Computed values

According to r²SCAN+rVV10, C20H32O2Si4 (P-1) has an average QTAIM atomic volume of H of 7.2 Å³, an average QTAIM atomic volume of Si of 4.0 Å³, an average QTAIM atomic volume of C of 13.2 Å³ and an average QTAIM atomic volume of O of 18.7 Å³.
At the r²SCAN+U level, SrAcCrO4 (I4mm) shows an average QTAIM atomic volume of Sr of 16.1 Å³, an average QTAIM atomic volume of Cr of 7.4 Å³, an average QTAIM atomic volume of Ac of 20.7 Å³ and an average QTAIM atomic volume of O of 13.2 Å³.
According to r²SCAN+U, LiMnInF6 (P42nm) has an average QTAIM atomic volume of Li of 3.1 Å³, an average QTAIM atomic volume of Mn of 10.0 Å³, an average QTAIM atomic volume of In of 11.2 Å³ and an average QTAIM atomic volume of F of 14.7 Å³.
At the DFT (r2SCAN) level, Ba3Pd3Zn2 (Cmcm) shows an average QTAIM atomic volume of Ba of 28.5 Å³, an average QTAIM atomic volume of Pd of 29.4 Å³ and an average QTAIM atomic volume of Zn of 19.0 Å³.
According to DFT (r2SCAN), Sc5Rh2Al4 (Pbam) has an average QTAIM atomic volume of Sc of 11.7 Å³, an average QTAIM atomic volume of Rh of 26.0 Å³ and an average QTAIM atomic volume of Al of 23.4 Å³.
According to r²SCAN+rVV10, Gd2Cl3 (gadolinium sesquichloride) (C2/m) has an average QTAIM atomic volume of Gd of 23.8 Å³ and an average QTAIM atomic volume of Cl of 28.3 Å³.
At the DFT (r2SCAN) level, U3Fe2C5 (I4/mmm) shows an average QTAIM atomic volume of U of 17.1 Å³, an average QTAIM atomic volume of Fe of 10.1 Å³ and an average QTAIM atomic volume of C of 10.6 Å³.
According to DFT (r2SCAN), PtV3O9 (C2/c) has an average QTAIM atomic volume of Pt of 12.8 Å³, an average QTAIM atomic volume of V of 7.9 Å³ and an average QTAIM atomic volume of O of 16.7 Å³.
At the DFT (r2SCAN) level, LiBeSb (P63mc) shows an average QTAIM atomic volume of Li of 3.6 Å³, an average QTAIM atomic volume of Be of 4.2 Å³ and an average QTAIM atomic volume of Sb of 42.9 Å³.
At the DFT (r2SCAN) level, ZrIr4Ga3 (P4/mmm) shows an average QTAIM atomic volume of Zr of 11.5 Å³, an average QTAIM atomic volume of Ir of 18.8 Å³ and an average QTAIM atomic volume of Ga of 10.6 Å³.
According to DFT (r2SCAN), NaTaS6 (Cc) has an average QTAIM atomic volume of Na of 10.1 Å³, an average QTAIM atomic volume of Ta of 11.5 Å³ and an average QTAIM atomic volume of S of 25.1 Å³.
At the r²SCAN+rVV10 level, Fr3ScS3 (C2/m) shows an average QTAIM atomic volume of Fr of 44.8 Å³, an average QTAIM atomic volume of Sc of 11.7 Å³ and an average QTAIM atomic volume of S of 40.6 Å³.
According to r²SCAN+rVV10, TlAgGeSe3 (P21/m) has an average QTAIM atomic volume of Tl of 30.3 Å³, an average QTAIM atomic volume of Ag of 19.7 Å³, an average QTAIM atomic volume of Ge of 15.2 Å³ and an average QTAIM atomic volume of Se of 31.2 Å³.
At the r²SCAN+rVV10 level, In2Ta3Se6 (P-6m2) shows an average QTAIM atomic volume of In of 25.2 Å³, an average QTAIM atomic volume of Ta of 14.3 Å³ and an average QTAIM atomic volume of Se of 25.7 Å³.
At the DFT (r2SCAN) level, HfZnGa (P-6m2) shows an average QTAIM atomic volume of Hf of 15.4 Å³, an average QTAIM atomic volume of Zn of 16.1 Å³ and an average QTAIM atomic volume of Ga of 18.1 Å³.
At the DFT (r2SCAN) level, Ta5Ru6Ga (Immm) shows an average QTAIM atomic volume of Ta of 13.3 Å³, an average QTAIM atomic volume of Ru of 17.6 Å³ and an average QTAIM atomic volume of Ga of 11.8 Å³.
According to r²SCAN+rVV10, Rb6InP3S14 (C2/c) has an average QTAIM atomic volume of Rb of 28.1 Å³, an average QTAIM atomic volume of In of 15.9 Å³, an average QTAIM atomic volume of P of 9.9 Å³ and an average QTAIM atomic volume of S of 31.9 Å³.
According to DFT (r2SCAN), Hf2MnCo5B2 (P4/mbm) has an average QTAIM atomic volume of Hf of 12.0 Å³, an average QTAIM atomic volume of Mn of 11.7 Å³, an average QTAIM atomic volume of Co of 12.2 Å³ and an average QTAIM atomic volume of B of 8.3 Å³.
According to DFT (r2SCAN), YMgZn2 (P63/mmc) has an average QTAIM atomic volume of Y of 17.4 Å³, an average QTAIM atomic volume of Mg of 8.1 Å³ and an average QTAIM atomic volume of Zn of 27.4 Å³.
According to r²SCAN+rVV10, C10H10BrNS (P-1) has an average QTAIM atomic volume of C of 10.8 Å³, an average QTAIM atomic volume of H of 5.8 Å³, an average QTAIM atomic volume of N of 11.0 Å³, an average QTAIM atomic volume of S of 25.0 Å³ and an average QTAIM atomic volume of Br of 41.7 Å³.
At the DFT (r2SCAN) level, Sc5Co2IrIn2 (P4/mbm) shows an average QTAIM atomic volume of Sc of 11.6 Å³, an average QTAIM atomic volume of Co of 21.2 Å³, an average QTAIM atomic volume of Ir of 30.0 Å³ and an average QTAIM atomic volume of In of 28.9 Å³.
At the DFT (r2SCAN) level, Ca3PdGa3Si2 (P-62m) shows an average QTAIM atomic volume of Ca of 13.4 Å³, an average QTAIM atomic volume of Pd of 24.0 Å³, an average QTAIM atomic volume of Ga of 19.6 Å³ and an average QTAIM atomic volume of Si of 27.6 Å³.
At the DFT (r2SCAN) level, Ag5Zn4 (I4/mmm) shows an average QTAIM atomic volume of Ag of 17.6 Å³ and an average QTAIM atomic volume of Zn of 13.5 Å³.
According to r²SCAN+rVV10, InRuI6 (C2) has an average QTAIM atomic volume of In of 17.8 Å³, an average QTAIM atomic volume of Ru of 16.5 Å³ and an average QTAIM atomic volume of I of 42.5 Å³.
According to DFT (r2SCAN), EuCo2Ga3 (Cmcm) has an average QTAIM atomic volume of Eu of 20.3 Å³, an average QTAIM atomic volume of Co of 14.3 Å³ and an average QTAIM atomic volume of Ga of 17.0 Å³.
According to DFT (r2SCAN), Ca2Cu2Ge3 (Cmcm) has an average QTAIM atomic volume of Ca of 13.5 Å³, an average QTAIM atomic volume of Cu of 15.9 Å³ and an average QTAIM atomic volume of Ge of 24.5 Å³.
According to DFT (r2SCAN), NbCo (R-3m) has an average QTAIM atomic volume of Nb of 15.0 Å³ and an average QTAIM atomic volume of Co of 13.2 Å³.
According to DFT (r2SCAN), Ti2RhPdGa2 (P-6m2) has an average QTAIM atomic volume of Ti of 10.7 Å³, an average QTAIM atomic volume of Rh of 19.7 Å³, an average QTAIM atomic volume of Pd of 19.1 Å³ and an average QTAIM atomic volume of Ga of 14.2 Å³.
According to DFT (r2SCAN), SrGa7 (C2/m) has an average QTAIM atomic volume of Sr of 20.9 Å³ and an average QTAIM atomic volume of Ga of 21.1 Å³.
According to DFT (r2SCAN), V3Co4Ga (P4/mmm) has an average QTAIM atomic volume of V of 9.8 Å³, an average QTAIM atomic volume of Co of 13.3 Å³ and an average QTAIM atomic volume of Ga of 12.4 Å³.
According to DFT (r2SCAN), La2PdPt2 (Immm) has an average QTAIM atomic volume of La of 20.8 Å³, an average QTAIM atomic volume of Pd of 22.4 Å³ and an average QTAIM atomic volume of Pt of 25.7 Å³.
According to r²SCAN+rVV10, CH5Br3SZn (P1) has an average QTAIM atomic volume of Zn of 13.4 Å³, an average QTAIM atomic volume of C of 11.4 Å³, an average QTAIM atomic volume of H of 5.9 Å³, an average QTAIM atomic volume of S of 22.2 Å³ and an average QTAIM atomic volume of Br of 37.8 Å³.